Q: What does DFT (r2SCAN) give for the (310) face of Bi4 Hf1 Ti4 in I4/m, tetragonal?
A: The vacuum work function is 4.03 eV.